DFT results

aqueous half-reaction [RuO4]⁻ + H2O + e⁻ ⇌ [RuO3(OH)2]²⁻
functional: ωB97M-V/SMD//B3LYP-D4 with 12 explicit outer waters
remark: the method's mean absolute error on like measurements is 0.19 V
standard electrode potential relative to the standard hydrogen electrode (SHE): 1.18 V

aqueous half-reaction [Cu(NH3)(H2O)4]²⁺ + e⁻ ⇌ [Cu(NH3)(H2O)2]⁺ + 2 H2O
functional: LC-ωPBE-D3(BJ)/SMD//B3LYP-D4 with no outer waters and a literature proton hydration energy
remark: the same calculation in ωB97M-V/SMD missed its lab check; the method's mean absolute error on like measurements is 0.44 V
standard electrode potential relative to the standard hydrogen electrode (SHE): 0.86 V

aqueous half-reaction [RuF2(OH)3(H2O)]⁻ + e⁻ ⇌ [RuF2(OH)3(H2O)]²⁻
functional: r2SCAN-D4/SMD//B3LYP-D4 with 12 explicit outer waters
remark: the method's mean absolute error on like measurements is 0.30 V
standard electrode potential relative to the standard hydrogen electrode (SHE): -0.21 V

the aqueous half-reaction [TeO2(OH)4]²⁻ + 2 H⁺ + 2 e⁻ ⇌ [TeO2(OH)2]²⁻ + 2 H2O
functional: DLPNO-CCSD(T)/CBS//B3LYP-D4 plus ωB97M-V/SMD solvation with no outer waters
remark: the same calculation in ωB97M-V/SMD missed its lab check; the method's mean absolute error on like measurements is 0.29 V
standard electrode potential relative to the standard hydrogen electrode (SHE): 0.90 V

aqueous half-reaction [Ir(OH)6]²⁻ + e⁻ ⇌ [Ir(OH)6]³⁻
functional: ωB97M-V/SMD//B3LYP-D4 with no outer waters and a literature proton hydration energy
remark: this method missed its lab check; the method's mean absolute error on like measurements is 0.49 V
standard electrode potential relative to the standard hydrogen electrode (SHE): -0.69 V

1e⁻ reduction of aqueous [FeCl2(H2O)4]⁺
functional: r2SCAN-D4/SMD//B3LYP-D4 with 12 explicit outer waters
remark: the method's mean absolute error on like measurements is 0.30 V
standard electrode potential relative to the standard hydrogen electrode (SHE): 0.41 V

aqueous half-reaction [Cu(NO3)2(H2O)4] + e⁻ ⇌ [Cu(NO3)2(H2O)2]⁻ + 2 H2O, ligand, in any protonation state: nitrate
functional: LC-ωPBE-D3(BJ)/SMD//B3LYP-D4 with no outer waters and a literature proton hydration energy
remark: the same calculation in ωB97M-V/SMD missed its lab check; the method's mean absolute error on like measurements is 0.44 V
standard electrode potential relative to the standard hydrogen electrode (SHE): 0.68 V

the aqueous half-reaction [Cu(C2H3N3)(H2O)5]²⁺ + e⁻ ⇌ [Cu(C2H3N3)(H2O)2]⁺ + 3 H2O, ligand, in any protonation state: 1,2,3-triazole
functional: PBE0-D3(BJ)/SMD//B3LYP-D4 with 12 explicit outer waters
remark: the method's mean absolute error on like measurements is 0.19 V
standard electrode potential relative to the standard hydrogen electrode (SHE): 0.52 V

the aqueous half-reaction [Cr(OH)(H2O)5]²⁺ + e⁻ ⇌ [Cr(OH)(H2O)4]⁺ + H2O
functional: ωB97M-V/SMD//B3LYP-D4 with 12 explicit outer waters
remark: the method's mean absolute error on like measurements is 0.19 V
standard electrode potential relative to the standard hydrogen electrode (SHE): -0.63 V

aqueous half-reaction [Ru(H2PO4)(H2O)5]²⁺ + e⁻ ⇌ [Ru(H2PO4)(H2O)5]⁺, ligand, in any protonation state: phosphate
functional: LC-ωPBE-D3(BJ)/SMD//B3LYP-D4 with no outer waters and a literature proton hydration energy
remark: the same calculation in ωB97M-V/SMD missed its lab check; the method's mean absolute error on like measurements is 0.44 V
standard electrode potential relative to the standard hydrogen electrode (SHE): 0.45 V

aqueous half-reaction [V(OH)(H2O)5]²⁺ + H⁺ + e⁻ ⇌ [V(H2O)6]²⁺
functional: PBE0-D3(BJ)/SMD//B3LYP-D4 with no outer waters
remark: the same calculation in ωB97M-V/SMD missed its lab check; the method's mean absolute error on like measurements is 0.38 V
standard electrode potential relative to the standard hydrogen electrode (SHE): 0.25 V

aqueous half-reaction [Ir(OH)2(H2O)4]²⁺ + H⁺ + e⁻ ⇌ [Ir(OH)(H2O)5]²⁺
functional: PBE0-D3(BJ)/SMD//B3LYP-D4 with no outer waters
remark: the same calculation in ωB97M-V/SMD missed its lab check; the method's mean absolute error on like measurements is 0.38 V
standard electrode potential relative to the standard hydrogen electrode (SHE): 1.07 V